Calculations on the band of the Si-O stretch of O bonded to Mg and Si (the lower in wavenumber of 2 such; one mode per cell) at the reacting site before the step Mg-O-H* + HfCl4 → Mg-O-HfCl3* + HCl (earlier: MgCp2 binds at O-H and loses Cp as CpH, then H2O replaces the grafted group's Cp with OH, releasing CpH) on α-cristobalite SiO2(101) with 4.9 single silanols per nm² (1.6 nm² cell) with r²SCAN+rVV10 (remark: not checked against measurements; other bonds also changed, which the equation doesn't show) yield an IIR per cell (E ⊥ surface) of 100 km/mol.